Computed values

compound & symmetry & case & functional & result \\
\hline
As2Ba5 & C2/c & (001) facet, 12.9 Å film & hybrid DFT (HSE06) & work function φ 2.39 eV \\
Th3P4-type La3Te4 & - & neutral Ar interstitial, 28-atom cell, Te-rich & DFT-PBEsol & defect formation energy 4.17 eV \\